Simulation summary

| crystal | space group | system | theory | result |
|---|---|---|---|---|
| CdGePAs | C2, monoclinic | point defect In_Ge, 1 in 10 | DFT (r2SCAN) | substitution energy E_sub 0.18 eV |
| ZnAg2Br4 | P-42m, tetragonal | - | HLE17 | harmonic average of the effective mass of holes over crystal directions 1.148 mₑ |
| Zr4PtSi | P4/mcc | (101) surface, 6.2 Å film | DFT (PBEsol) | surface energy σ 2.00 J m-2 |
| NbTi(110) slab | Pm-3m, cubic | 4.6 Å film | DFT (r2SCAN) | DOS near E_F (about ±0.2 eV) 1.470 states/eV per atom |
| AuPd8Fe2 | C2/m, monoclinic | - | DFT (r2SCAN) | lattice parameter a 13.87 angstrom; lattice parameter b 3.941 angstrom; c-axis length 6.238 angstrom; ρ 11.82 g cm⁻³; mean nearest-neighbour (NN) spacing 2.636 angstrom; β angle of the conventional unit cell 107.1 degrees |
| Ni3TiCa2As4 | C222, orthorhombic | - | PBEsol+DMFT | largest paramagnetic-state d-shell local moment at long times 0.272 μB; largest instantaneous d-electron local moment 1.659 μB |
| BiSb2As5Te6 | Pm, monoclinic | - | MACE-MPA-0 (machine-learned potential) | average volume per atom 29.3 Å³/atom |
| CaAs | P-62m | (10-10) surface, 18.0 Å film | BEEF-vdW | WF 3.37 eV |